crystal & symmetry & system & method & remark & result \\
\hline
NiAsSe & P213, no. 198 & - & DFT-r2SCAN & doubtful: it includes the strain energy of another functional's geometry & ΔEf -0.32 eV/atom \\
TiNbAl6 & C2/m, no. 12 & In substitutional on Al (In_Al) (next to 8 Al, 1 Nb and 3 Ti), 1 in 18 & PW91 & doubtful: it includes the strain energy of another functional's geometry & ΔE_sub 0.84 eV \\
theta-Al2Cu(101) slab & - & 7.6 Å film & DFT-PBE & - & work function 4.44 eV \\
BaCdSbF(100) slab & P4/nmm, no. 129 & 4.6 Å film & PBE+D3(BJ) & doubtful: it includes the strain energy of another functional's geometry & specific surface energy 0.71 J m⁻² \\